Within PBEsol on HSE06 geometries, the titanium-fluorine pair (Ti<sub>Hf</sub>–F<sub>O</sub>) in hafnia in Pca2<sub>1</sub>, #29 (charge 0, spin 1/2, on the O site with 3 Hf at a mean 2.10 Å, about C1 symmetry, nucleus: F with 1 Ti at 2.15 Å and 2 Hf at 2.26 to 2.27 Å, part of the defect, 2.15 Å from the atom with the most spin) (remark: the electron may be partly the host's own) is found to have a local spin population from Voronoi analysis of 0.017 electrons. Within rev-vdW-DF2, Hf(NH2)Cp2Cl adsorbed on Hf/N-terminated HfN(100) is found to have a longest intra-adsorbate C-C bond length of 1.48 Å, a d(Hf–H) in the adsorbate of 2.14 Å, a d(C–H) in the adsorbate of 1.16 Å, a d(Hf–Cl) in the adsorbate of 2.60 Å and a d(Hf–N) in the adsorbate of 2.22 Å. the antipolar Pbca phase of ZrO<sub>2</sub> with uncompensated oxygen vacancies at 3.12% of the oxygen sites (lattice-matched to the (001) plane of the polar phase at 0% biaxial strain, in its own lowest-energy orientation, Zr<sub>32</sub>O<sub>62</sub> supercell) was studied in r2SCAN+rVV10, where its cell volume divided by the number of cation sites equals 33.54 Å^3 and its mean of the two in-plane normal stresses (positive in tension) equals 0.3 GPa. Within r2SCAN+rVV10, the band of the O-H stretch of weakly hydrogen-bonded OH bonded to Si (one mode per cell) at the reacting site before the step O-HfCl3* + H2 → O-HfHCl2* + HCl (earlier: HfCl4 binds at O-H and loses Cl as HCl) on SiO<sub>2</sub>(101) (α-cristobalite, 4.9 single silanols/nm²) (1.6 nm² supercell) (remark: such values missed their lab check in r2SCAN+rVV10) is found to have an ω<sub>harm</sub> of 3776 cm^-1 and a harmonic frequency of the deuterated isotopologue (D replacing H) of 2750 cm^-1.